First-principles data

Q: What does DFT (r2SCAN) give for a Zn atom (neighbours O at 1.93, 1.94 and 1.99 Å; H at 1.72 Å; nearest metal Zn at 2.88 Å; 1.72 Å from the defect) at an O vacancy holding two H (charge 0; as two H on metals; the missing O was bonded to 2 In and 2 Zn; nearest metals Zn at 2.1 Å, In at 2.2 Å, Zn at 2.6 Å, In at 3.2 Å and Ga at 3.4 Å) in a-InGaZnO4 at a low density of 5.24 g/cm³ (remark: such values missed their lab check; a learned potential made the glass; includes a lasting rearrangement of the glass)?
A: The quadrupole coupling C_Q of ⁶⁷Zn is 16.1 MHz and the field-gradient asymmetry η is 0.85.